DFT results

Q: What does DFT (PBEsol) give for the (100) surface of Pd8SbP2 [C2/m] (10.6 Å film) (remark: doubtful: this method may have relaxed the cell to another structure than the given one)?
A: The work function is 4.80 eV.

Task: estimate the DFT (LDA) result for triclinic Mg₂Zn₅CdSe₈ [P1, no. 1] (close pair) (remark: doubtful: it includes the strain energy of another functional's geometry).
Answer: interaction energy of the pair (negative for attraction) -0.060 eV